DFT results

r²SCAN predicts that the (001) face of Ti4Sr4Ge5O22 (space group P2_1/c) has a surface energy γ of 1.16 J/m^2.